DFT results

[revPBE] C40 NbSi2, (0001)-oriented surface, slab thickness = 4.4 Å: N(E) within ~0.2 eV of EF = 0.558 states/eV per atom
[r2SCAN] orthorhombic Al2Ti (space group #63), (001)-oriented surface, slab thickness = 7.5 Å: N(E) within ~0.2 eV of EF = 0.703 states/eV per atom
[PBEsol] BaSi2 (space group P6/mmm): N(E) within ~0.2 eV of EF = 0.582 states/eV per atom, avg. Fermi velocity vF = 5.670 10⁵ m/s
[vdW-DF2] orthorhombic ReMoS4 (space group #51), freestanding sheet, 2 layers thick: N(E) within ~0.2 eV of EF = 0.511 states/eV per atom